CrVO4-type O4PTi (No. 63), wavelength: 193 by HSE06 → refractive index at 193 nm on HSE06's bands 2.28, birefringence at 193 nm on HSE06's bands 0.608